Task: estimate the HSE06 at r2SCAN's lattice result for the (C_O + C_Si) complex in low quartz (silica) (charge +1, C1 symmetry, local vibrational mode: the 3rd highest of 3) (remark: its lab check passed, but had no case like this; may lie within the host's longitudinal optical band).
Answer: harmonic vibrational frequency 1329 cm⁻¹

Task: estimate the PBEsol at r2SCAN's lattice result for the (Bi_Si + Cᵢ) complex in diamond cubic silicon [Fd3̄m] (charge +1, Cs symmetry, local vibrational mode: the highest of 3).
Answer: harmonic frequency calculated in the 64-atom host supercell with one k-point 1013 cm⁻¹

Task: estimate the r2SCAN+rVV10 result for a gain peak (mostly the O-H stretch of hydrogen-bonded OH bonded to two Hf) in the infrared difference spectrum (after less before, reacting groups only, field normal to the surface, 20 cm-1 line width) of the step O-H* + HfCl4 → O-HfCl3* + HCl on hydroxyl-terminated monoclinic HfO₂(1̄11) with 2.3 terminal and 2.3 bridged OH per nm² (1.3 nm² surface cell) (remark: such values missed their lab check in r2SCAN+rVV10; the product may have lower forms).
Answer: harmonic frequency 3057 cm⁻¹

Task: estimate the DFT-PBEsol result for the band of the antisymmetric N-H stretch of NH2 bonded to Si (2 modes per cell) at the reacting site after the step N-MoF5* + NH3 → N-MoF4(NH2)* + HF (earlier: MoF6 binds at N-H and loses F as HF; one surface proton had also moved) on β-Si₃N₄(0001) surface terminated with 6.0 NH₂ and 6.0 NH per nm² (1.5 nm² surface cell) (remark: such values missed their lab check in r2SCAN+rVV10; the product may have lower forms).
Answer: intensity-weighted harmonic frequency ΣI_iω_i/ΣI_i 3512 cm⁻¹